Calculated properties

| compound | symmetry | method | remark | result | observed |
|---|---|---|---|---|---|
| tetragonal AgGaS2 | P-4m2, No. 115 | r2SCAN | - | incompressibility 69 GPa | AgGaS2 (I-42d): bulk modulus = 66.8 GPa |
| orthorhombic Pd3In2 | Fddd, No. 70 | PBEsol | - | V/N 17 A^3/atom | - |
| orthorhombic Ni2Ge3Si | Aem2, No. 39 | r2SCAN | - | a 5.655 Å; unit-cell edge length b 10.76 Å; c 5.654 Å; mass per unit volume 7.016 g/cm³; average nearest-neighbor distance ⟨d_NN⟩ 2.436 Å | - |
| NiZnCl6 | R-3 | SevenNet-0 (machine-learned potential) | without LO-TO splitting | maximum zone-center phonon frequency (no LO-TO splitting) 281 1/cm | - |